{"formula": "freestanding Hf₀.₅Zr₀.₅O₂ membrane with (-111) faces and 5 cation layers, derived from the monoclinic P21/c polymorph", "case": "layered order with Hf and Zr each on every other plane, no surface passivation", "xc": "PBEsol on r²SCAN+rVV10 geometries", "remark": "not checked against measurements", "surface energy (mean of both faces) [J/m²]": 1.13, "energy relative to the bulk monoclinic (P21/c) phase [meV per cation]": 309.2, "magnitude of the difference between its faces' vacuum levels [eV]": 0.00}
{"formula": "a free-standing (111) film of 5 cation layers cut from cubic P-43m ZrO2", "case": "bare, held to its symmetry", "xc": "r²SCAN+rVV10", "remark": "not checked against measurements; keeps its phase only while its symmetry is held", "surface energy (mean of both faces) [J/m²]": 1.39, "energy relative to the bulk monoclinic (P21/c) phase [meV per cation]": 480.7, "energy above the lowest structure found for this film [meV per cation]": 13, "magnitude of the difference between its faces' vacuum levels [eV]": 0.07}
{"formula": "freestanding HfO₂ membrane with (010) faces and 6 cation layers, derived from the monoclinic P21/c polymorph", "case": "1x2 slab supercell without adsorbates", "xc": "HSE06 on r²SCAN+rVV10 geometries", "remark": "not checked against measurements", "surface energy (mean of both faces) [J/m²]": 1.43, "energy relative to the bulk monoclinic (P21/c) phase [meV per cation]": 392.2, "magnitude of the difference between its faces' vacuum levels [eV]": 0.00}
{"formula": "(001) slab in vacuum with 6 cation layers cleaved from bulk θ-Al₂O₃ (space group C2/m)", "case": "indexed with a = 11.8 Å, b = 2.9 Å, c = 5.6 Å, (2×1) slab, each surface with 1 adsorbed NH₃ per 34 Å²", "xc": "PBEsol on r²SCAN+rVV10 geometries", "remark": "not checked against measurements", "surface energy (mean of both faces, relative to the crystal and free NH3 at 0 K) [J/m²]": 1.05, "energy relative to the bulk α (corundum, R-3c) phase and free NH3 at 0 K [meV per cation]": 281.1, "energy of the crystal that it was cut from relative to the bulk α (corundum, R-3c) phase [meV per cation]": 94.7, "energy change from the bare film (per NH3 taken up, negative if favorable) [eV]": -2.782}
{"formula": "isolated slab of 6 cation layers cleaved from bulk rutile SnO₂ (P42/mnm) along the (101) plane", "case": "HCl uptake: 1 per 27 Å² per face", "xc": "r²SCAN+rVV10", "remark": "not checked against measurements", "surface energy (mean of both faces, relative to the crystal and free HCl at 0 K) [J/m²]": 0.61, "energy relative to the bulk rutile (P42/mnm) phase and free HCl at 0 K [meV per cation]": 172.2, "energy change from the bare film (per HCl taken up, negative if favorable) [eV]": -2.245}
{"formula": "tantalum trialuminide", "sg": "I4/mmm, No. 139", "case": "(0 0 1) surface plane, outer planes as cut: Al2/AlTa/Al2/AlTa at depths of 0.0/2.1/4.3/6.4 Å, axes: 3.8 × 3.8 × 8.6 Å", "xc": "optB88-vdW//rev-vdW-DF2", "remark": "not checked against measurements", "surface energy (at mid-range chemical potentials) [J/m²]": 1.66}
{"formula": "6-cation-layer brookite TiO₂(001) slab in vacuum", "case": "Miller indices referred to a 9.2 × 5.4 × 5.1 Å cell, 1 H₂O adsorbed per 50 Å² surface cell on each side", "xc": "PBEsol on r²SCAN+rVV10 geometries", "remark": "the same calculation in r2SCAN+rVV10 missed its lab check", "surface energy (mean of both faces, relative to the crystal and free H2O at 0 K) [J/m²]": 0.65, "energy change from the bare film (per H2O taken up, negative if favorable) [eV]": -1.206}
{"formula": "ruthenium monoaluminide", "sg": "Pm-3m, No. 221", "case": "(2 -1 1) free surface, unreconstructed, vicinal to Al-ended (100), second lowest-energy edge termination in PBEsol at midway chemical potentials, whose least coordinated atom is Al with 4 neighbours, with 1 more Al atom per period than the crystal and its terraces would have", "xc": "DFT (PBEsol)", "remark": "not checked against measurements", "surface energy (chemical potentials midway between the pure elements' limits) [J/m²]": 2.53}
{"formula": "free-standing rs-MgO(110) (bulk space group Fm-3m, thickness of 10 cation layers)", "case": "biaxial strain ε = +2%, bare surfaces", "xc": "one-shot HSE06 on r²SCAN+rVV10 orbitals and geometries", "remark": "not checked against measurements", "surface energy (mean of both faces, relative to the equally strained crystal) [J/m²]": 2.35, "energy relative to the bulk rock salt (Fm-3m) phase without strain [meV per cation]": 391, "energy of the equally strained crystal that it was cut from relative to the bulk rock salt (Fm-3m) phase without strain [meV per cation]": 12.6}